Calculated properties

Formula  Space group  Theory  Remark  Result
trigonal SnSe2(0001)/monoclinic PbTi3O7(001) junction  -  r2SCAN+rVV10 with HSE06 band edges  -  VBM of SnSe2 relative to PbTi3O7 0.000727 eV; CBM of SnSe2 relative to PbTi3O7 -2.02 eV
Pt8Nd3Na  R3m  r2SCAN meta-GGA  -  ΔHf -1.04 eV atom⁻¹
cubic NaCl(100) on a tetragonal AlInAs2(001) [zincblende (100)] substrate  -  r2SCAN+rVV10  -  work of separation per unit area 0.265 J/m²; d_min (film–substrate) 2.83 Å; interface dipole potential -0.757 eV
Tl/InAs(100) metal-semiconductor junction  -  r2SCAN with HSE06 band edges  this method failed a lab check: a barrier's change between two contacts on one III–V crystal; this method failed a lab check: a barrier's change between two nitrides or other such compounds on Si or Ge  n-type SBH -0.182 eV; p-type SBH 0.431 eV
orthorhombic Mo2C(010) on a cubic BeSe(110) substrate  -  r2SCAN+rVV10  -  d_min (film–substrate) 1.71 Å; interface dipole potential -0.243 eV
SnZnHgO4  P4122  r2SCAN meta-GGA  -  density ρ 8.10 g/cm3; energy above the lowest-energy combination of other phases 44 meV/atom; E_coh 3.67 eV atom⁻¹
trigonal TiTe2(0001) on a cubic MgAu(110) substrate  -  r2SCAN+rVV10  -  work of separation per unit area 0.811 J/m²; d_min (film–substrate) 2.85 Å; contact potential difference Φ(TiTe2) − Φ(MgAu) 0.755 eV
hexagonal Ti2GaC(0001) on a hexagonal AlN(0001)A substrate  -  r2SCAN+rVV10  -  d_min (film–substrate) 1.96 Å; interface dipole potential -0.647 eV
P63/mmc Ru(10-11) on F-43m ZnS(110)  -  r2SCAN+rVV10 with HSE06 band edges  this method failed a lab check: a barrier's change between two metals on one substrate  n-type SBH 0.867 eV; p-type SBH 2.54 eV
rhombohedral NiS(11-20) contact on cubic Li2Te(110), lattice match 2  -  r2SCAN+rVV10 with HSE06 band edges  this method failed a lab check: a barrier's change between two metals on one substrate  n-type SBH 1.90 eV; p-type SBH 1.02 eV
Fm-3m BaO(100) on Fd-3m Si(111), fit 4  -  r2SCAN+rVV10  -  d_min (film–substrate) 1.64 Å
In0.5Al0.3125Ga0.1875As/GaAs0.5Sb0.5 on InP(001)  -  HSE06 + spin-orbit coupling  -  CBM of GaAs0.5Sb0.5 relative to In0.5Al0.3125Ga0.1875As 0.194 eV; VBM of In0.5Al0.3125Ga0.1875As relative to GaAs0.5Sb0.5 -0.567 eV; computed band gap Eg of In0.5Al0.3125Ga0.1875As 1.11 eV; computed band gap Eg of GaAs0.5Sb0.5 0.741 eV